NaBiHf$_{2}$O$_{6}$ [Imm2], [001] axis strained uniaxially by +1%; HSE06 (remark: without LO-TO splitting); highest zone-center phonon frequency 803 cm-1
In$_{5}$P$_{4}$As [Imm2]; r²SCAN (remark: without LO-TO splitting); highest zone-center phonon frequency 335 cm-1